crystal & symmetry & theory & remark & result \\
\hline
AlZnLu & Imma, #74 & LDA & - & E_form -0.4 eV per atom \\
ReGaSi & P4/nmm & r2SCAN+rVV10 & - & theoretical electronic band gap 0.3 eV \\
Sr2Sn4Sb3As & Cm & HSE06 & doubtful: the gap is so narrow that the bands may be inverted & effective mass of electrons 0.18 m_0 \\
RbGaAsH & P3m1 & HSE06 & - & theoretical min. direct gap 1.731 eV \\
Cu₄CsS₃ & P4/mmm, #123 & HSE06 & doubtful: the average over energy may be far from the value at the Fermi level itself, and can even change the other way & average DOS within approximately ±0.2 eV of the Fermi level 0.347 states/eV per atom \\
Al₂ZrSr₂BaO₉ & P-3m1, #164 & PBEsol & - & average DOS within approximately ±0.4 eV of the Fermi level 0.632 states/eV per atom \\
HfZr2Ti6CN2 & Cm & HSE03 & - & theoretical electronic band gap 0.0 eV \\
In₂CO & P-4m2, #115 & r2SCAN & - & cell volume per atom 16 Å³/atom \\